Simulation summary

amorphous multicomponent oxide with In, Ga and Zn cations in a mole ratio of 5:1:6, O atom (bonded to 1 Ga and 2 Zn; 2.43 Å from the defect) at an O vacancy holding one H (charge -1; as H on metal; the missing O was bonded to 1 In, 1 Ga and 2 Zn; nearest metals Zn at 1.9 Å, Ga at 1.9 Å, In at 2.2 Å, Zn at 2.3 Å and Zn at 3.4 Å); DFT (r2SCAN) (remark: such values missed their lab check; a learned potential made the glass; it may ionize in a larger cell; metals trap two of the electrons, and in HSE06 such forms are almost never as stable as charge +1); ¹⁷O QCC (C_Q): 3.87 MHz; asymmetry ηQ of the quadrupole coupling tensor: 0.46
amorphous InGaZnO4 generated with a cooling rate of 3 K/ps, O atom (bonded to 1 In, 1 Ga and 1 Zn at 1.80 to 2.06 Å), undefected host, quenched structure no. 5; r2SCAN with semicore states (remark: such values missed their lab check; a learned potential made the glass); ¹⁷O QCC (C_Q): 4.54 MHz
amorphous multicomponent oxide with In, Ga and Zn cations in a mole ratio of 3:1:2, O atom (bonded to 3 In and 1 Ga at 1.89 to 2.64 Å), undefected host, quenched structure no. 5; DFT (r2SCAN) (remark: such values missed their lab check; a learned potential made the glass); ¹⁷O QCC (C_Q): 3.68 MHz; asymmetry ηQ of the quadrupole coupling tensor: 0.48
amorphous In-Ga-Zn oxide (In:Ga:Zn = 2:1:2), O atom (bonded to 2 In and 2 Ga; 2.43 Å from the defect) at an O vacancy (charge 0; the missing O was bonded to 1 In and 2 Ga; nearest metals Ga at 1.2 Å, In at 1.9 Å, Ga at 2.1 Å, Ga at 3.3 Å and Zn at 3.4 Å); DFT (r2SCAN) (remark: such values missed their lab check; a learned potential made the glass; it may ionize in a larger cell); ¹⁷O QCC (C_Q): -3.40 MHz; asymmetry ηQ of the quadrupole coupling tensor: 0.18